Simulation summary

Within PET-OMAD-S (machine-learned potential), a (100)-oriented surface of Ga3Al2AsSb4 [No. 44] (6.4 Å thick) is found to have a surface energy of 0.58 J/m^2.

A (11-20)-oriented surface of ordered Mg0.5Zn0.5O [No. 166] (7.6 Å thick) was studied in DFT-PBE, where its surface energy equals 1.70 J/m^2.

Within DFT-PBE, a (100)-oriented surface of MnP-type nickel germanide (8.0 Å thick) (remark: doubtful: it includes the strain energy of another functional's geometry) is found to have a surface energy of 1.64 J/m^2.

Within rev-vdW-DF2, a (001)-oriented surface of zirconium titanium nitride (ZrTi2N3) [No. 71] (9.3 Å thick) (remark: doubtful: it includes the strain energy of another functional's geometry) is found to have a surface energy of 3.12 J/m^2.

The (11-20) surface of AgCuClBr [P3m1] (4.0 Å film) was studied in PET-MAD-S 1.6+D3(BJ) (machine-learned potential), where its surface energy equals 0.23 J/m^2.

The (100) surface of ZrTiO4 [C2/m] (10.1 Å film) was studied in rigid-ion Morse (force field), where its surface energy equals 1.63 J/m^2.

Within DFT-PBE, the (11-20) surface of InAlN2 [P3m1] (6.7 Å film) is found to have a surface energy of 1.32 J/m^2.

The (100) surface of CdHgSe2 [Pmn21] (11.0 Å film) was studied in DFT-PBE, where its surface energy equals 0.16 J/m^2.

Within DFT-PBE, a (010)-oriented surface of Si2CGe [No. 8] (6.9 Å thick) is found to have a surface energy of 0.99 J/m^2.

A (100)-oriented surface of zirconium tungsten telluride (ZrWTe8) [No. 89] (13.0 Å thick) was studied in revPBE (remark: doubtful: it includes the strain energy of another functional's geometry), where its surface energy equals 0.07 J/m^2.

Within MACE-MPA-0+D3(BJ) (machine-learned potential), the (110) surface of Cd3SSe2 [Cmc21] (4.2 Å film) is found to have a surface energy of 0.39 J/m^2.

A (101)-oriented surface of cupric oxide [No. 131] (7.6 Å thick) was studied in PBE+D3(BJ) (remark: doubtful: it includes the strain energy of another functional's geometry), where its surface energy equals 1.28 J/m^2.

Within WC, a (001)-oriented surface of wulfenite (lead molybdate) [No. 88] (12.0 Å thick) (remark: doubtful: it includes the strain energy of another functional's geometry) is found to have a surface energy of 0.25 J/m^2.

The (010) surface of NiAgCu4 [Cm] (3.7 Å film) was studied in MACE-MPA-0 (machine-learned potential), where its surface energy equals 1.27 J/m^2.

A (010)-oriented surface of ordered Hf0.5Zr0.5O2 [No. 11] (5.4 Å thick) was studied in PET-MAD-S 1.6 (machine-learned potential), where its surface energy equals 1.93 J/m^2.

A (010)-oriented surface of Ga3AlN2P2 [No. 8] (5.3 Å thick) was studied in DFT (LDA) (remark: doubtful: it includes the strain energy of another functional's geometry), where its surface energy equals 1.19 J/m^2.

A (001)-oriented surface of cotunnite-type lead fluoride (7.6 Å thick) was studied in DFT (r2SCAN), where its surface energy equals 0.26 J/m^2.

The (11-20) surface of α-Ta2C [P-3m1] (6.2 Å film) was studied in MACE-MPA-0 (machine-learned potential), where its surface energy equals 3.02 J/m^2.

Within PBE+D4, a (11-20)-oriented surface of wurtzite indium nitride (5.3 Å thick) (remark: doubtful: it includes the strain energy of another functional's geometry) is found to have a surface energy of 1.65 J/m^2.

A (11-20)-oriented surface of EuGe2-type calcium disilicide (7.8 Å thick) was studied in DFT-PBEsol (remark: doubtful: it includes the strain energy of another functional's geometry), where its surface energy equals 0.96 J/m^2.

A (010)-oriented surface of cobalt nickel silicide (CoNiSi2) [No. 31] (15.5 Å thick) was studied in DFT-PBEsol, where its surface energy equals 2.92 J/m^2.

Within PBE+rVV10L, a (010)-oriented surface of ordered MoAs0.5P0.5 [No. 26] (19.2 Å thick) (remark: doubtful: it includes the strain energy of another functional's geometry) is found to have a surface energy of 2.52 J/m^2.

Within DFT-PBE, the (11-20) surface of TaNbN2 [P-6m2] (4.4 Å film) is found to have a surface energy of 2.99 J/m^2.

Within DFT-PBEsol, the (100) surface of WMo3C4 [Imm2] (4.3 Å film) is found to have a surface energy of 3.89 J/m^2.

Within PBEsol+D3(BJ), a (100)-oriented surface of gallium antimonide [No. 119] (16.3 Å thick) (remark: doubtful: it includes the strain energy of another functional's geometry) is found to have a surface energy of 0.83 J/m^2.

A (010)-oriented surface of chalcostibite-type copper antimony diselenide (8.1 Å thick) was studied in DFT-PBE, where its surface energy equals 0.17 J/m^2.

The (11-20) surface of MoWN2 [P-6m2] (5.7 Å film) was studied in DFT (r2SCAN), where its surface energy equals 1.96 J/m^2.

The (10-10) surface of LiCaP [P-62m] (6.0 Å film) was studied in DFT-PBEsol, where its surface energy equals 1.11 J/m^2.

Within DFT-PBEsol, a (11-20)-oriented surface of NbSi2C3 [No. 156] (7.9 Å thick) is found to have a surface energy of 2.17 J/m^2.

A (110)-oriented surface of zinc-blende gallium arsenide [No. 216] (8.0 Å thick) was studied in DFT (LDA), where its surface energy equals 0.80 J/m^2. Experiment gives the (110) surface of GaAs (F-43m) a surface energy of 0.76 J/m² ((110) face, fracture surface energy).

A (100)-oriented surface of Zr-V-Ni compound ZrVNi4 [No. 12] (15.5 Å thick) was studied in PET-OMat-S (machine-learned potential), where its surface energy equals 2.04 J/m^2.

A (11-20)-oriented surface of ZrTiCS [No. 160] (10.0 Å thick) was studied in RPBE (remark: doubtful: it includes the strain energy of another functional's geometry), where its surface energy equals 1.69 J/m^2.